[r2SCAN+rVV10] atomic N adsorbed on bare hexagonal La2O3(0001), coverage 0.83 per nm² (remark: a bond of the surface opens): minimum N-La distance between adsorbate N and surface La = 2.43 Å, minimum N-O distance between adsorbate N and surface O = 1.33 Å